- cubic PtAlPb (F-43m): OFR2 ΔH_f -0.41 eV atom⁻¹